* hydroxylated α-cristobalite SiO2(101) with 4.9 single silanols per nm², reaction O-InMe2* + O3 → O-InMe(OOOMe)* (oxidant's insertion; following O-H* + InMe3 → O-InMe2* + CH4; the grafted In is bonded to one O and one OH of the surface), A = 1.63 nm² per surface cell: rev-vdW-DF2//r2SCAN+rVV10 (remark: not checked against measurements; one determinant describes ozone poorly) transition-state energy (relative to the separated reactants) -0.25 eV, reverse barrier 2.14 eV
* interstitial H in amorphous In-Ga oxide (In:Ga = 1:1), 180-atom sample no. 2: DD-PBE0 + transition-state theory with r2SCAN prefactors (remark: a learned potential made the glass; the activation energy is too high, to judge by measurements) activation energy of the defect's diffusivity (charge +1, 100 to 400 °C) 1.32 eV, log10 of the diffusivity's Arrhenius prefactor in cm²/s (charge +1, 100 to 400 °C) -1.1
* low-density amorphous structure of InGaZnO4 at 5.24 grams per cubic centimetre, H atom (neighbours In at 1.79 Å (which has 4 O), Zn at 2.22 Å (4 O), In at 2.27 Å (5 O); nearest O at 2.59 and 2.74 Å) at an O vacancy holding two H (charge +2; as one H on metal and a hydroxyl; the missing O was bonded to 2 In and 2 Zn; nearest metals In at 2.0 Å, In at 2.2 Å, Zn at 2.2 Å, Zn at 2.3 Å and Ga at 3.4 Å): HSE06 on r2SCAN geometries (remark: such values missed their lab check, which had only other elements; a learned potential made the glass) quadrupole coupling C_Q of ²H 0.051 MHz, field-gradient asymmetry η 0.24
* lone gold adatom on suspended monolayer 1H-MoSe2 with one oxygen dopant replacing an Se atom of the upper face, adsorbed state for incidence from below: r2SCAN+rVV10 (remark: this method missed its lab check) height above the sheet's mid-plane -3.71 Å
* silicon, B–Ni defect pair (B_Si–Ni_i), charge -1, C3v symmetry, atom: the defect's B, with 1 Ni and 4 Si as neighbours: r²SCAN (remark: further local modes may be missing) single-atom (Einstein) wavenumber (stiffest axis, with all other atoms held) 717 cm-1, single-atom (Einstein) wavenumber (middle axis, with all other atoms held) 441 cm-1, single-atom (Einstein) wavenumber (softest axis, with all other atoms held) 441 cm-1
* GaAs (F-43m) with Te replacing 3.7% of the As atoms (8.1×10²⁰ cm⁻³), non-SOC calculation, ordered array of neutral impurities, host at its undoped r2SCAN lattice constants: LAK on r2SCAN geometries (remark: not checked against measurements; the sampled k-points may miss some valleys) Fermi level above the conduction band edge (undoped host with as many electrons in jellium) 0.617 eV
* aluminum nitride (P63mc), ordered alloy with Si substituting for 1 of 8 N atoms, wurtzite, charge-neutral Al8N7Si supercell, space group P3m1, (10-10)[-12-10] shear, other stress components relaxed: HSE06 on r2SCAN geometries (remark: on a coarse k-mesh that may miss the band edges) band gap (from the highest filled to the lowest empty level, so zero if the guest adds carriers, at r2SCAN's highest stress) 0.00 eV
* model native oxide of W: a-WO3, 4.1 OH nm⁻², reaction O-H* + MoO2(acac)2 → O-MoO(OH)(acac)2* (MoO2(acac)2 = bis(acetylacetonato)dioxomolybdenum), surface cell area 1.46 nm², p = 10 Pa: transition-state theory on optB88-vdW//r2SCAN+rVV10 (remark: r2SCAN+rVV10 missed its lab check on sticking probabilities; a lower path may exist; one patch of a glass that a learned potential made; the product can fall back, so it assumes a further step that takes 1 s; with estimated vibrations) log10 of the net rate per site in s⁻¹, ignoring competing reactions (150 °C) -10.8, log10 of the net rate per site in s⁻¹, ignoring competing reactions (250 °C) -9.6, log10 of the net rate per site in s⁻¹, ignoring competing reactions (350 °C) -10.7, log10 of the net rate per site in s⁻¹, ignoring competing reactions (450 °C) -11.7
* NH3* on rutile GeO2(110) fluorinated with 5.6 on-top and 5.6 bridging F per nm², molecular adsorption, coverage 0.93 nm⁻²: r2SCAN+rVV10 in VASP (remark: not checked against measurements; depends on the slab's thickness) adsorption energy (negative if bound) -0.39 eV
* SrRh2P2 (I4/mmm), r2SCAN structure: LAK ballistic conductance per area (across the (001) plane) 0.420 ×10¹⁵ S/m², ballistic conductance per area (across the (100) plane) 0.553 ×10¹⁵ S/m², ballistic conductance per area (across the (110) plane) 0.589 ×10¹⁵ S/m², ballistic conductance per area (across the (101) plane) 0.551 ×10¹⁵ S/m², ballistic conductance per area (across the (111) plane) 0.586 ×10¹⁵ S/m²
* surface reaction CH2NHC* → CH2NC* + H* on the Ni-terminated δ-Ni2Si(100) surface (axes b < a < c): RPBE//rev-vdW-DF2 (remark: not checked against measurements) reaction energy (each species adsorbed separately) -0.52 eV
* Ir(111) (clean surface), N atom (bonded to 2 C and Hf, and to Ir of the surface; one of 3 alike) of intact adsorbed HfCp(NMe2)3, adsorption density 0.98 nm⁻²: r2SCAN on r2SCAN+rVV10 geometries Bader charge of N (ground state) -1.18 e, Bader charge of N (with the core hole, counting its charge) -1.17 e, adsorbate's gain of Bader electrons with the core hole (which overstates the charge transfer) 0.68
* Nb (Im-3m), in shear on (110) along [1-11], other stresses relaxed: r²SCAN distance between the Nb-Nb neighbours that the load stretches most (at 0% shear strain) 2.861 Å, distance between the Nb-Nb neighbours that the load stretches most (at 1.4% shear strain) 2.881 Å
* AlBr3⁻ formation from gaseous AlBr3(CO) by electron-induced dipolar dissociation with loss of CO⁺: ωB97M-V//ωB97X-D3(BJ) (remark: not checked against measurements) thermochemical threshold energy at 0 K 13.20 eV
* amorphous mixed oxide of indium, gallium and zinc in the atomic proportions 2:1:1, Ga atom (neighbours O at 1.84, 1.86 and 1.95 Å; nearest metal Zn at 2.83 Å; 1.81 Å from the defect) with the most spin in its sphere at an O vacancy (charge +1; the missing O was bonded to 1 Ga and 2 Zn; nearest metals Ga at 1.8 Å, Zn at 2.0 Å, Zn at 2.8 Å, Zn at 3.0 Å and Zn at 3.3 Å): r²SCAN (remark: not checked against measurements; a learned potential made the glass; this method's Ga and In couplings were 30 to 70% too small in two measured radicals; the isotropic part lacks core polarization; this form is never the stable one in HSE06) isotropic ⁶⁹Ga hyperfine coupling 2224 MHz, principal ⁶⁹Ga hyperfine value (smallest in size) 2147 MHz, principal ⁶⁹Ga hyperfine value (middle in size) 2149 MHz, principal ⁶⁹Ga hyperfine value (largest in size) 2376 MHz
* clean surface of amorphous Al2O3, reaction Al(CF3COO)* + CF3COOH(g) → Al(CF3COO)2* + H* (on O) at a top Al atom (originally bonded to 3 O), surface area of 1.11 nm² per cell: RPBE//r2SCAN+rVV10 (remark: not checked against measurements; one patch of a glass that a learned potential made) reaction energy of the ligand's uptake -2.12 eV